rev-vdW-DF2//r2SCAN+rVV10 gives 4H-SiC(0001), with one H on each top Si atom, after replacing 12.2 H per nm² by Br (0.98 nm² cell) (remark: a rebuilt layer, which a real surface needn't reach; on the hexagonally stacked one of this polytype's two terraces; r2SCAN+rVV10 missed its lab check on level shifts) a vacuum-level shift ΔE_vac from the unmodified surface, with the slab-interior potential as reference of 0.03 eV.
RPBE//r2SCAN+rVV10 gives TiO2-terminated tetragonal SrTiO3 (001), bare before modification, with 7.4 O/nm² substituted by 2 F each (1.21 nm² slab cell) (remark: a rebuilt layer, which a real surface needn't reach; the slab may be too thin) a vacuum-level shift ΔE_vac from the unmodified surface, with the slab-interior potential as reference of 0.00 eV.
r2SCAN+rVV10 predicts that the (0001) face of β-Si3N4 (6.0 OH + 6.0 NH per nm²) after adsorption of 5.3 HCl per nm² (1.50 nm² slab cell) (remark: a rebuilt layer, which a real surface needn't reach; the starting surface has a lower form) has a vacuum-level shift ΔE_vac from the unmodified surface, with the slab-interior potential as reference of 0.56 eV.
RPBE//r2SCAN+rVV10 gives GaN(10-10) with one OH on each top Ga and one H on each top N, after 6.1 OH per nm² are replaced by F (0.99 nm² slab cell) a vacuum-level shift ΔE_vac from the unmodified surface, with the slab-interior potential as reference of 1.47 eV.
RPBE//r2SCAN+rVV10 gives the previously adsorbate-free (110) face of rutile-structure SnO2 loaded with 3.1 HF per square nanometer (1.29 nm² slab cell) (remark: sensitive to the slab's thickness) a vacuum-level shift ΔE_vac from the unmodified surface, with the slab-interior potential as reference of 0.22 eV.
rev-vdW-DF2//r2SCAN+rVV10 gives HBr-dosed m-WO3(001), initially clean, at an uptake of 5.5 HBr nm⁻² (1.08 nm² slab cell) a vacuum-level shift ΔE_vac from the unmodified surface, with the slab-interior potential as reference of -0.31 eV.
rev-vdW-DF2//r2SCAN+rVV10 predicts that initially bare α-Al2O3(0001), after replacing 7.3 O per nm² by S (1.37 nm² slab cell) (remark: a rebuilt layer, which a real surface needn't reach) has a vacuum-level shift ΔE_vac from the unmodified surface, with the slab-interior potential as reference of 1.50 eV.